DFT-r2SCAN run on rhombohedral Ag6 F12 Rh1 (#148) finished: mean phonon frequency (Ag) = 107 cm-1, mean phonon frequency (Rh) = 262 cm-1, mean phonon frequency (F) = 241 cm-1
r2SCAN+rVV10 run on rhombohedral Al1 In1 Sb2 (#160) finished: mean phonon frequency (In) = 120 cm-1, mean phonon frequency (Al) = 264 cm-1, mean phonon frequency (Sb) = 122 cm-1
DFT-r2SCAN run on tetragonal Ge1 P4 Si1 Zn2 (#82) finished: mean phonon frequency (Zn) = 156 cm-1, mean phonon frequency (Ge) = 199 cm-1, mean phonon frequency (Si) = 357 cm-1, mean phonon frequency (P) = 317 cm-1
DFT-r2SCAN run on chalcopyrite MgSnP2 finished: mean phonon frequency (Mg) = 246 cm-1, mean phonon frequency (Sn) = 135 cm-1, mean phonon frequency (P) = 274 cm-1
r2SCAN+U run on orthorhombic Al1 Cr1 O4 Zn1 (#74) finished: mean phonon frequency (Zn) = 196 cm-1, mean phonon frequency (Al) = 418 cm-1, mean phonon frequency (Cr) = 337 cm-1, mean phonon frequency (O) = 511 cm-1
r2SCAN+U run on monoclinic Ba1 F5 Ti1 (#15) finished: mean phonon frequency (Ba) = 105 cm-1, mean phonon frequency (Ti) = 313 cm-1, mean phonon frequency (F) = 249 cm-1
r2SCAN+rVV10 run on monoclinic Cl1 H5 Rb6 (#12) finished: mean phonon frequency (Rb) = 65 cm-1, mean phonon frequency (H) = 555 cm-1, mean phonon frequency (Cl) = 133 cm-1
r2SCAN+U run on monoclinic Cr2 O7 Zn2 (#15) finished: mean phonon frequency (Zn) = 170 cm-1, mean phonon frequency (Cr) = 382 cm-1, mean phonon frequency (O) = 408 cm-1